Calculated properties

With r2SCAN+rVV10, we obtain for zinc- and titanium-codoped wurtzite AlN, with 25% and 25% of cation sites occupied, respectively (zero pressure, single Al24Zn12Ti12N48 SQS realization, uniform (no nucleation or domain walls) switching through the layered hexagonal structure) a transition-state cell volume normalized per cation site of 21.14 Å^3, a transition-state c/a ratio of 1.292 and a theoretical band gap (at the transition state) of 0.73 eV.
With r2SCAN on r2SCAN+rVV10 geometries, we obtain for a Hf atom (in HfI3; bonded to 3 I, and to O of the surface) of reacted HfI4 (split into HfI3 (on O) and I (on Si)) on amorphous SiO2 with 4.1 Si-CH3 per nm² (coverage 0.69 per nm²) (remark: one small patch, and a learned potential made the glass; other products may be lower) a ground-state partial charge on Hf from Bader analysis of 2.13 e, a final-state partial charge on Hf from Bader analysis, including the charge of the core hole of 1.97 e and an increase in the adsorbate's Bader electron population with the core hole (an overestimate of the charge transfer) of 0.24.
With RPBE//rev-vdW-DF2, we obtain for CCHCHCHCCHC adsorbed on the Ir(111) surface (remark: the same calculation in rev-vdW-DF2 missed its lab check) a formation energy referenced to gas-phase CH4 and H2 of 9.11 eV.
With B3LYP-D4/C-PCM, we obtain for Si-H bond oxidation by ClO⁻ in water (Si cluster model SiH(SiH3)2-H) (explicit solvation by 3 extra waters, 1 molar etchant, oxidation in more than one elementary step) (remark: this method missed its lab check) a Gibbs free energy increase at 25 °C between the two points that define the ωB97M-V barrier of 82.6 kJ mol⁻¹.
Calculations on the reaction C2H4* → CH2CH* + H* on Si-terminated NbSi2(10-12) with RPBE//rev-vdW-DF2 yield an activation barrier relative to the adsorbed reactant of 0.91 eV and an apparent activation barrier, referenced to the gas-phase reactant of 0.43 eV.
With HISS, we obtain for a missing In atom (VIn) in bixbyite In2O3 (Ia-3, cubic) (indium site having 6 oxygen neighbours, mean distance 2.19 Å, excess of spin-up over spin-down worth 0 μB at charge -1 and 1 μB at charge -2, charge -1 relaxed to a metastable form) (remark: one charge is never the lowest (negative U); a lower electronic state was found; one vibration describes it poorly; from an extrapolated curve; such barriers missed their lab check, and real ones can be far lower) an electron capture barrier from Marcus theory (initial charge state -1) of 0.55 eV.
With r2SCAN-D4//ωB97X-D3(BJ), we obtain for gaseous InMe2(O2CH) (name: (formato)dimethylindium) (remark: not checked against measurements) an IP_vert of 9.49 eV, an adiabatic ionization energy (AIE) of 8.61 eV, an adiabatic electron affinity (AEA) for forming the rearranged anion of 0.46 eV and a vertical electron detachment energy of the rearranged anion of 1.86 eV.
With HSE06 hybrid DFT, we obtain for interstitial O near the interface of amorphous Al2O3 on amorphous InGa3Zn2O8 (2.9 Å into the amorphous Al2O3 from interface 2, bonded to 4 Al at charge +2, bonded to 3 Al at charge -2) (remark: one site in one model; this method missed its lab check) an isotropic O-17 hyperfine coupling constant of the atom with the largest spin density, charge state -1 of -58.4 MHz.
Calculations on off-center O on Re's site in Re2Al (I4/mmm) with LAK + defect scattering theory (remark: not checked against measurements) yield a direction-averaged residual resistivity per atomic percent in the dilute limit of 34.9 μΩ cm per at.%.
With DFT (PBEsol), we obtain for Hf0.5Zr0.5O2:Ti (Pca2₁, Ti on 6.25% of cation sites) (Hf15Zr15Ti2O64 SQS (one configuration), (001) film, in-plane strain +2% biaxial, single domain, long axis labelled 1, polarization axis labelled 3 with its sense taken from the fluorite parent) (remark: not checked against measurements) a substrate-clamped piezoelectric constant d33,f in the out-of-plane direction of -6.40 pm/V.
Calculations on wz-AlN with a cation-site Ga concentration of 83.3% (no applied stress, one SQS realization with cell contents Ga40Al8N48) with HSE06 hybrid DFT (remark: the same calculation in r2SCAN+rVV10 missed its lab check) yield an ε∞ (E ⊥ c) of 4.91 and a high-frequency dielectric constant parallel to the c axis of 5.05.
With r2SCAN meta-GGA, we obtain for near-interfacial V_O defect with one N atom added, a-HfO2 on a-InGa3Zn2O8 (in the amorphous HfO2, 5.8 Å away from interface 1) (remark: one site in one model; a metastable level in HSE06; includes a wider rearrangement of the stack; the same calculation in HSE06 missed its lab check) an ε(+4/+3) − E_VBM, a-InGa3Zn2O8 of 1.56 eV, an ε(+3/+2) − E_VBM, a-InGa3Zn2O8 of 1.26 eV and an ε(+1/0) − E_VBM, a-InGa3Zn2O8 of 1.46 eV.
Calculations on the asymmetric (-7 -1 -4)/(-1 -2 3) grain boundary with 69° misorientation in θ-CuAl2 with PBEsol + Landauer transport (remark: the same calculation in r2SCAN missed its lab check on pure metals' clean boundaries; a lower structure may exist) yield an areal resistance of 0.779 fΩ m², an average probability that an electron coming from the (-7 -1 -4) grain is reflected of 42.7 %, an average probability that an electron coming from the (-1 -2 3) grain is reflected of 45.1 % and a Landauer G/A of 0.5642 ×10¹⁵ S/m².
With DD-RSH-CAM, we obtain for Li in an interstitial position (Li_i) in cubic Sc2O3 (remark: this charge state isn't settled) a d_min(Li–O), q = -1 of 2.01 angstrom, a d_min(Li–O), q = -2 of 1.93 angstrom and a d_min(Li–O), q = -3 of 1.89 angstrom.
With DD-PBE0 + transition-state theory with r2SCAN prefactors, we obtain for an O vacancy holding two H in amorphous InGaZnO4 of low density (4.75 g/cm³) (mean over sites) (remark: a learned potential made the glass; not checked against measurements) a log10 rate constant (s⁻¹) at 100 °C for M–H → M′–H transfer over the lowest barrier, q = 0 of 3.9, a log10 rate constant (s⁻¹) at 250 °C for M–H → M′–H transfer over the lowest barrier, q = 0 of 6.5 and a log10 rate constant (s⁻¹) at 400 °C for M–H → M′–H transfer over the lowest barrier, q = 0 of 8.0.
With PBEsol ΔSCF on HSE06 geometries, we obtain for a Si atom (bonded to 1 H at 1.71 Å and 4 Si at 2.35 to 2.54 Å; bonded to the added H; 3.6 Å into the Si from the interface) at interstitial H (charge -1; 3.0 Å into the Si from the interface) in a stack of Si(111) with an overlayer of SiO2 (remark: atoms' shifts narrowly missed their lab check; one small model of the interface; the frozen core made Si's shifts 12% too large in test molecules) a Si 2p CLS vs. the same atom with the defect absent of -0.45 eV, a Si 2p chemical shift due to initial-state effects, relative to the same atom in the defect-free system of -0.45 eV and a final-state relaxation contribution to the Si 2p BE shift vs. the same atom with no defect of 0.00 eV.
Calculations on the gas-phase reaction SeHF → Se + HF with PBE0-D3(BJ) (remark: not checked against measurements) yield a molar enthalpy of reaction, Δ_rH_m, at 298 K of 75.5 kJ mol⁻¹ and an entropy change of the reaction at 298 K and 1 bar of 98 J/(mol K).
Calculations on the gas-phase reaction MoO2 → MoO + O with a collision-limit estimate on CCSD(T)//PBE0-D3(BJ) with Lindemann falloff (remark: not checked against measurements; a large T1 diagnostic) yield an upper bound on the rate constant as log10(k/s⁻¹), 300 °C, 100 Pa N2 of -46.8.
Calculations on H interstitial in an Pt(111)/amorphous ZrO2/Pt(111) stack (d = 2.2 Å from the electrode's outermost plane, interface 1, 9.9×10¹³ cm^-2) with r2SCAN meta-GGA (remark: one site in one model) yield a number of electrons the electrode gains from the defect, from Bader analysis of 0.40, a closest-neighbor bond length of the H atom, to O of 0.980 angstrom and a QTAIM atomic charge of H of 0.58 e.
With r2SCAN+rVV10//rev-vdW-DF2, we obtain for cyclo[C(CH2CH3)(SiH3)CHCHCHCH] on Ni-terminated δ-Ni2Si(100) (axes b < a < c) (remark: the same calculation in rev-vdW-DF2 missed its lab check) an adsorption energy, with more negative values meaning stronger binding of -3.50 eV and a formation energy w.r.t. CH4(g) + SiH4(g) + H2(g) of 4.67 eV.
With ωB97M-V/C-PCM//B3LYP-D4 with no outer waters, we obtain for the aqueous half-reaction [VO2Cl(OH)]⁻ + H2O + H⁺ + e⁻ ⇌ [VOCl(OH)2(H2O)]⁻ (remark: the same calculation in ωB97M-V/SMD missed its lab check) a standard potential E° vs. SHE of 0.59 V.
Calculations on the gas-phase ligand-exchange reaction NiCl2 + AlH3 → NiHCl + AlH2Cl with collision-limit rate theory on PBE0-D3(BJ)//ωB97X-D3(BJ) (remark: not checked against measurements; no saddle was found, and the real rate may be far lower; the pair may be trapped as a complex) yield a log10 of an upper limit on the rate constant (cm³ molecule⁻¹ s⁻¹) at 100 °C in the high-pressure limit of -9.3, a log10 of an upper limit on the rate constant (cm³ molecule⁻¹ s⁻¹) at 200 °C in the high-pressure limit of -9.3, a log10 of an upper limit on the rate constant (cm³ molecule⁻¹ s⁻¹) at 300 °C in the high-pressure limit of -9.3 and a log10 of an upper limit on the rate constant (cm³ molecule⁻¹ s⁻¹) at 400 °C in the high-pressure limit of -9.2.
With PBE0-D3(BJ), we obtain for the gas-phase reaction In(NEtMe) → In + NEtMe (remark: not checked against measurements; spin-orbit coupling is treated only roughly) an enthalpy of bond dissociation at 298 K of 232.3 kJ mol⁻¹ and an entropy change of the reaction at 298 K and 1 bar of 131 J/(mol K).
With ωB97M-V//ωB97X-D3(BJ), we obtain for the gas-phase ion-pair formation e⁻ + ZrCp2Cl2 → ZrCpCl2⁺ + Cp⁻ + e⁻ (remark: not checked against measurements) a thermodynamic threshold energy at 0 K of 8.88 eV.
With r2SCAN+rVV10//rev-vdW-DF2, we obtain for AlH2(N(CH3)2)* → AlH(N(CH3)2)* + H* on Al/Rh-terminated RhAl(110) (remark: the same calculation in rev-vdW-DF2 missed its lab check) an activation barrier relative to the adsorbed reactant of 0.03 eV and an apparent activation barrier, referenced to the gas-phase reactant of -3.65 eV.
Calculations on the etch step (*Ge)(*Si)SiCl2 + HCl(g) → (*Si)SiCl3 + *GeH (HCl breaking the Si-Ge back bond; once the site has reacted with 1 HCl) on (100)-(2×1) Si0.5Ge0.5 with one Cl on each dimer atom (1.22 nm² surface cell) with r2SCAN+rVV10 (remark: includes the strain of a crowded layer; one random arrangement of the alloy; other bonds change too) yield a length of the newly formed Si-Cl bond in the product of 2.05 angstrom and a length of the newly formed Ge-H bond in the product of 1.74 angstrom.
Calculations on the H2O⁺ + HfF4 + 2e⁻ fragmentation channel of gas-phase HfF4(OH2) under electron impact with ωB97M-V//ωB97X-D3(BJ) (remark: not checked against measurements) yield a thermodynamic threshold energy at 0 K of 13.23 eV.
Calculations on interstitial N at the coincidence interface of B20 CoSi(001) with Ru(0001) (one solute atom per 0.96 nm², matched at 5:15 surface cells, rotated by 11.6°, Ru strained by 2.5% and -1.4%) with r2SCAN meta-GGA (remark: this method missed its lab check; an idealized interface, with no sites tried inside the Ru; the host has moments that may be an artifact; the interface was relaxed in a higher electronic state; the conductor would break within itself first) yield a change in Griffith work of interfacial separation per solute atom (Rice-Wang, negative if embrittling), solute on the ruthenium fracture surface of -2.16 eV and a ΔW_sep per unit area, solute staying with the Ru slab on separation of -0.36 J m⁻².
Calculations on the reaction Al(HCOO)* + HCOOH(g) → Al(HCOO)2* + H* (on O) at a top Al atom (originally bonded to 3 O) on bare (0001) surface of α-Al2O3 (1.37 nm² surface cell) with HSE06-D3(BJ)//r2SCAN+rVV10 (remark: not checked against measurements) yield a ΔE of ligand uptake of -3.38 eV.
With r2SCAN meta-GGA, we obtain for an O atom (bonded to 2 In and 1 Ga; 3.50 Å from the defect) at an O vacancy (charge 0; the missing O was bonded to 1 In and 2 Ga; nearest metals Ga at 1.6 Å, In at 2.2 Å, Ga at 3.1 Å, Ga at 3.7 Å and In at 3.8 Å) in amorphous In-Ga oxide (In:Ga = 1:1) (remark: such values missed their lab check; a learned potential made the glass) a NQCC C_Q for ¹⁷O of 5.29 MHz and an electric-field-gradient (EFG) asymmetry η of 0.55.
With PBEsol ΔSCF on r2SCAN+rVV10 geometries, we obtain for a Cl atom (bonded to 3 Co of the surface) of reacted HCl (split into Cl (on Co) and H (on Co)) on clean Co(0001) (areal coverage of 1.19 per square nanometer) (remark: other products may be lower) a binding energy of the Cl 2p3/2 photoemission line (zero at the Fermi level, calibrated using one measured line) of 198.74 eV.
With PBE0-D3(BJ)//ωB97X-D3(BJ), we obtain for the vapor-phase conversion of AlH(CH3)2 and OH into AlH(CH2)(CH3) and H2O by an abstraction mechanism a H(products) − H(reactants) at 298 K of -79.0 kJ mol⁻¹.